Computed values

We ran r2SCAN on TaMoCrC (P4/nmm) and found that its atomic volume is 13.1 Å3/atom.
We ran r2SCAN on Sr₂LaO₃ (P3̄m1, trigonal) and found that its crystallographic density Dx is 5.87 g/cc, its ΔE vs. competing phases is 58 meV per atom, its cohesive energy is 5.64 eV atom⁻¹ and its DOS at the Fermi level is 0.23 per eV per atom.
We ran r2SCAN on WMo₂C₃ (P6̄2m, hexagonal) and found that its rigidity modulus is 267.7 GPa and its Young's modulus is 649 GPa.
When wurtzite CdTe (P63mc) is calculated with r2SCAN+rVV10, the ΔHf is -0.52 eV atom⁻¹. In experiments on CdTe (F-43m), the formation enthalpy is -24 kcal/mol (300 K).
We ran r2SCAN+rVV10 on ZnCr₂ZrSe₆ (Imma, orthorhombic) and found that its largest atomic magnetic moment is 2.90 μ_B, its μ_0M_s is 0.16 T and its lowest energy among non-FM spin configurations, referenced to FM is -5 meV per magnetic atom.
When LiCo₂Ga (I4/mmm, tetragonal) (double counting: fixed, bands: r2scan, kelvin: 600) is calculated with r2SCAN+DMFT at 600 K with a fixed double counting, the spectral weight on magnetic ions normalised to the total at the poorer edge of the DMFT energy gap, assigned 0 if there is no gap or a broad band sets it is 0.00 %.
When La₃Si₃Sb (P4/mmm, tetragonal) is calculated with r2SCAN, the crystallographic density Dx is 4.98 g/cc, the ΔE vs. competing phases is 255 meV per atom, the cohesive energy is 4.78 eV atom⁻¹ and the DOS at the Fermi level is 0.50 per eV per atom.
When InSi₂Sb (P2₁, monoclinic) is calculated with r2SCAN+rVV10, the ΔHf is -0.04 eV atom⁻¹.
We ran r2SCAN on Co₂Pd₅PbSeS (I4mm, tetragonal) and found that its atomic volume is 15.6 Å3/atom.
When ZrVZn (P4mm, tetragonal) is calculated with r2SCAN, the total magnetic moment per atom is 0.00 μ_B/atom.
We ran HSE06 on Ca₂RhO₅ (Pna2₁, orthorhombic) and found that its computed E_gap is 1.21 eV.
We ran r2SCAN on RhAu₂Al₆ (I4/mmm, tetragonal) and found that its computed E_gap is 0.00 eV.
We ran the RPA on a reaction (on r2SCAN's orbitals, with some energies from r2SCAN+rVV10) on TaO2 (P21/c) (reaction: anode_Li) (remark: from its rivals) and found that its RPA-calculated mean Li half-cell voltage on discharge to 0.05 V is 0.96 V.
We ran r2SCAN+rVV10 on Sn₂SbO₆ (Cc, monoclinic) and found that its atomic volume is 12.3 Å3/atom.
We ran r2SCAN on beryllium phosphorus nitride (I4̄, tetragonal) and found that its ΔHf is -0.75 eV atom⁻¹.
When Mg₂Si₃(BF₄)₄F₁₂ (P3, trigonal) is calculated with HSE06, the computed smallest direct band-gap energy Eg,dir is 10.14 eV.
When Ta₃B (Pmc2₁, orthorhombic) is calculated with r2SCAN, the total magnetic moment per atom is 0.00 μ_B/atom.
When Ac₂NiMnO₆ (R3̄, rhombohedral) is calculated with r2SCAN+U, the ΔHf is -2.84 eV atom⁻¹.
When NaGaSn₇ (P4̄3m, cubic) is calculated with r2SCAN+rVV10, the atomic volume is 31.0 Å3/atom.
When Li₂ReI₆ (P3̄1m, trigonal) is calculated with r2SCAN, the total magnetic moment per atom is 0.00 μ_B/atom.
When CaMgRh₂O₅ (Pnma, orthorhombic) is calculated with r2SCAN, the ΔHf is -1.92 eV atom⁻¹.
When Ca₄Fe₅VO₁₄ (Pma2, orthorhombic) is calculated with r2SCAN, by a search for non-collinear orders, the total magnetization from a noncollinear calculation is 2.22 μB per formula unit.
When V2CS2 (R-3m) is calculated with r2SCAN, the atomic volume is 14.1 Å3/atom.
When CaFe2O4-type magnesium aluminium oxide is calculated with r2SCAN, the r2SCAN high-frequency relative permittivity is 3.09. When MgAl2O4 (Fd-3m) is measured, the electronic permittivity is 2.96 (square of refractive index).